DFT results

DFT-PBEsol gives a 2-atom Ir cluster on α-cristobalite SiO2(101) with 4.9 NH2 per nm² (lowest form found, unreacted with the surface) (remark: the same calculation in r2SCAN+rVV10 missed its lab check; may include a change of the surface itself; rests on an intact structure that is metastable against reacting with the surface; the surface is metastable, as it has a lower form) a binding energy per atom against isolated adatoms (positive if bound) of 0.40 eV, an energy to detach one atom as an isolated adatom of 0.79 eV, an energy per atom relative to the bulk metal of 4.18 eV and a binding energy per atom against free atoms (positive if bound) of 4.20 eV.
r2SCAN+rVV10 gives Mg5/H-Si(111), with one H on every top Si atom (most favorable adsorption geometry found, cluster unreacted with the surface) (remark: this method missed its lab check; a larger cell may hold a lower, longer shape; rests on an intact structure that is metastable against reacting with the surface) a binding energy per atom against isolated adatoms (positive if bound) of 0.44 eV, an energy to detach one atom as an isolated adatom of 0.53 eV, an energy per atom relative to the bulk metal of 1.27 eV, a binding energy per atom against free atoms (positive if bound) of 0.54 eV and an energy to split into adsorbed clusters of 3 and 2 atoms of 1.11 eV.
r2SCAN+rVV10 gives a 2-atom Rh cluster on bare TiN(100) (lowest form found, unreacted with the surface) (remark: this method missed its lab check) a binding energy per atom against isolated adatoms (positive if bound) of 0.33 eV, an energy to detach one atom as an isolated adatom of 0.65 eV, an energy per atom relative to the bulk metal of 1.69 eV and a binding energy per atom against free atoms (positive if bound) of 4.09 eV.